When a Ga atom (bonded to 4 O; 3.02 Å from the defect) at interstitial H (charge +1; as a hydroxyl; nearest metals Ga at 2.3 Å, Zn at 2.4 Å, Zn at 2.8 Å, Ga at 3.0 Å and Ga at 3.3 Å) in amorphous gallium zinc oxide with an atomic Ga:Zn ratio of 5:1 is calculated with r²SCAN (remark: not checked against measurements; a learned potential made the glass; without the cell's charged background, about 0.2 eV higher per unit of positive charge; with the core hole its sign may differ), the initial-state ΔBE(Ga 1s) vs. the Ga mean in the defect-free film is 0.59 eV and the Ga 1s binding energy shift in the initial-state approximation, relative to the same atom without the defect is 0.19 eV. We ran r²SCAN on a Ga atom (bonded to 5 O; 3.81 Å from the defect) at an O vacancy holding two H (charge +2; as one H on metal and a hydroxyl; the missing O was bonded to 2 Ga and 2 Zn; nearest metals Zn at 1.5 Å, Ga at 1.9 Å, Zn at 2.2 Å, Ga at 2.3 Å and Ga at 3.3 Å) in amorphous In-Ga-Zn oxide (In:Ga:Zn = 1:3:2) (remark: not checked against measurements; a learned potential made the glass; without the cell's charged background, about 0.2 eV higher per unit of positive charge; with the core hole its sign may differ) and found that its initial-state ΔBE(Ga 1s) vs. the Ga mean in the defect-free film is 0.42 eV and its Ga 1s binding energy shift in the initial-state approximation, relative to the same atom without the defect is 0.41 eV.